Computed values

1. Pt2B (space group P63/mmc), Co substituting for Pt, 1 in 16: HSE06 (remark: doubtful) total magnetization of the cell 2.946 μ_B
2. Li5IrO4 (space group C2/m), neutral Li vacancy (site 2 of 3), 30-atom cell: PBEsol (remark: doubtful) average outward relaxation of the first-neighbor shell around the defect 0.101 Å, maximum host-atom displacement 0.115 Å
3. AgAsS (space group Pnma), As-site Bi (Bi_As), 1 out of 8: r2SCAN+SOC theoretical energy gap between occupied and unoccupied states 0.043 eV
4. KNaPdSe₂ (space group Cmc2₁), Pd-site Al (Al_Pd), 1 out of 6: r2SCAN substitutional energy 0.1 eV
5. Ba₇Bi₃O₂ (space group I4/mmm), neutral B interstitial (Bᵢ), 24 atoms per supercell: MS1 (remark: doubtful: the average over energy may be far from the value at the Fermi level itself, and can even change the other way) average DOS within approximately ±0.4 eV of the Fermi level 0.287 states/eV per atom
6. AgCo₂NiF₈ (space group Cmmm): HSE06 (remark: not the ground state) maximum local spin moment 2.842 μ_B
7. Ti3Co2Pd2As4 (space group Pm), Ir substituting for Pd (10-fold site), 1 in 6: PBEsol substitutional energy 0.6 eV
8. ScAu₃ (001) surface (space group Pmmn), 10.0 Å thick: PBEsol specific surface energy 1.2 J/m²
9. Ga₄AsSb₃ (space group Cm): r2SCAN+D3(BJ) theoretical max. energy gap near EF 0.458 eV, theoretical energy gap between occupied and unoccupied states 0.458 eV [measured: GaAs0.25Sb0.75 (alloy, F-43m): band gap = 0.68 eV (polycrystal, 300 K, optical)]
10. MgZn₅S₂Se₄ (space group Cm): r2SCAN formation energy -1.0 eV per atom
11. Ga2BiSbO8 (space group Cmmm), (100) surface, 9.7 Å film: N12 work function φ 7.0 eV
12. ZrNbNO₃ (100) surface (space group P2₁), 10.0 Å thick: HSE06 specific surface energy 1.2 J/m²
13. AlB2-type NbB2 (space group P6/mmm), Fe substituting for Nb, 1 in 8: LDA average DOS within approximately ±0.4 eV of the Fermi level 0.370 states/eV per atom, spin polarisation of the electronic states near the Fermi level -3.78 %, total magnetization of the cell 2.564 μ_B, maximum local spin moment 2.392 μ_B
14. LaZrNbN₃ (space group P2₁/m): PBEsol elastic Debye temperature θD 558.6 K
15. Zn₂HgBiI₃ (space group Pm): QSGW theoretical band gap 1.7 eV
16. Cd5ZnS2Se4 (space group Cm), neutral Cd vacancy (site 3 of 5), 36-atom cell: HSE06 (remark: doubtful: the run may have ended in a false, metastable or unconverged electronic or spin state) theoretical max. energy gap near EF 1.834 eV, theoretical energy gap between occupied and unoccupied states 0.000 eV